r²SCAN+rVV10 gives Pm-3m CuAu3(100) grown on P6_222 NbSi2(10-10), fit 3 a work of separation per unit area of 3.11 J/m², a minimum atom–atom distance between film and substrate of 2.36 Å and a V_CPD of 1.35 eV. r²SCAN+rVV10 with HSE06 band edges gives a Fm-3m BaS(100)/Fm-3m BaSe(100) junction a barrier height for holes going from BaS to BaSe of -0.742 eV and a barrier height for electrons going from BaSe to BaS of -0.344 eV. r²SCAN+rVV10 with HSE06 band edges gives a P6_3/mmc Ti2InN(0001) contact to P6_3/mmc SrIn2P2(0001) (remark: this method failed a lab check: a barrier's change between two metals on one substrate) a Φ_Bn of 0.991 eV and a Φ_Bp of 0.0117 eV. r²SCAN+rVV10 predicts that I4/mmm SnF4(001) grown on Fd-3m Ge(100) has a work of separation per unit area of 0.477 J/m², a minimum atom–atom distance between film and substrate of 2.03 Å and an interface dipole of 1.96 eV.